| compound | symmetry | case | method | remark | result |
|---|---|---|---|---|---|
| NiPt₂Ag₂ intermetallic | I4/mmm | (001) face, slab: large | RPBE | - | DFT (RPBE) adsorption energy for O* 2.27 eV; OOH adsorption energy (RPBE) 4.04 eV; ΔE_O* − ΔE_OOH* from RPBE -1.77 eV |
| GaNb₂Ge₂Si (001) surface | Pmma | slab: large | RPBE | - | DFT (RPBE) adsorption energy for O* 0.38 eV |
| L12 Al₃Ti (111) surface | Pm3̄m | - | RPBE | - | DFT (RPBE) adsorption energy for O* -1.42 eV |
| Pt2AuSn2Te2 | P-3m1 | (0001) surface | RPBE | - | DFT (RPBE) adsorption energy for O* 2.27 eV; OOH adsorption energy (RPBE) 4.59 eV; ΔE_O* − ΔE_OOH* from RPBE -2.31 eV |
| Ni₂Pt₇ intermetallic | P3̄1m | (0001) face | RPBE | - | DFT (RPBE) adsorption energy for O* 1.98 eV; OOH adsorption energy (RPBE) 4.22 eV; ΔE_O* − ΔE_OOH* from RPBE -2.24 eV |
| NbSiSb (001) surface | P4/nmm | slab: large | RPBE | - | DFT (RPBE) adsorption energy for O* 1.13 eV |
| Ni₈Al₂P (nickel aluminum phosphide) | I4/mmm | slab: large | RPBE | - | DFT (RPBE) adsorption energy for O* 0.11 eV |
| chalcopyrite SnMgAs₂ (110) surface | - | - | RPBE | relaxed again to a volume 11% larger than its try's | DFT (RPBE) adsorption energy for O* 0.17 eV; CO adsorption energy (RPBE) -0.26 eV; ΔE_O* − ΔE_CO* from RPBE 0.43 eV |